Q: What does transition-state theory on HSE06-D3(BJ)//r2SCAN+rVV10 give for the reaction HfCl4 → HfCl3* + Cl* at a full inhibitor layer of octylphosphonic acid (bound by OctPO3H2 + OH* → PC8H17O3* + H* + H2O; 5.0 per nm²) on amorphous HfO2 with 6.7 OH/nm² (1.19 nm² slab cell, gas phase at 10 Pa) (remark: not checked against measurements; from a constrained structure, not a true saddle; one patch of a glass that a learned potential made; the final products' energy is unknown; the reference layer relaxed to a lower form; with estimated vibrations)?
A: The log10 of the net rate per site in s⁻¹, ignoring competing reactions (150 °C) is -36.6, the log10 of the net rate per site in s⁻¹, ignoring competing reactions (250 °C) is -29.9 and the log10 of the net rate per site in s⁻¹, ignoring competing reactions (350 °C) is -25.4.